Calculated properties

InC (space group F-43m) | r²SCAN+rVV10 | magnetic moment per atom 0.00 μ_B/atom
MnAl2Si (space group P63/mmc) | r²SCAN+DMFT at 600 K with a fixed double counting | spectral weight on magnetic ions normalised to the total at the poorer edge of the DMFT energy gap, assigned 0 if there is no gap or a broad band sets it 0.00 %
beta-MoSi2 (space group P6222) | r2SCAN | magnetic moment per atom 0.00 μ_B/atom
Na3Mn3Si2O10 (space group Pm) | r²SCAN+U, by a search for non-collinear orders | total magnetization from a noncollinear calculation 0.00 μB per formula unit
SrCoMnN2 (space group Cc) | r2SCAN | magnetic moment per atom 0.00 μ_B/atom
Cr2AuC (space group P63/mmc) | r2SCAN | G-modulus 46 GPa | E 124 GPa
ZnScGaZrN4 (space group R3m) | HSE06 | calculated direct band gap 3.37 eV | bandgap calculated with spin–orbit coupling (SOC) 2.33 eV
Ca2CuIn (space group Amm2) | r2SCAN | cell volume per atom 26.4 Å³/atom
GeMo2N4 (space group R3m) | r2SCAN | density ρ 6.94 g/cc | ΔE vs. competing phases 136 meV atom⁻¹ | E_coh 5.19 eV/atom
Ru3O8 (space group Pmna) | r2SCAN | density ρ 6.18 g/cc | ΔE vs. competing phases 33 meV atom⁻¹ | E_coh 4.74 eV/atom | DOS(E_F) 0.44 per eV per atom
NiIrCl5 (space group C2/m) | r²SCAN+U+rVV10 | cell volume per atom 21.2 Å³/atom
FeSi-type chromium monosilicide, (110) surface plane | r2SCAN | surface energy per unit area 2.03 J/m^2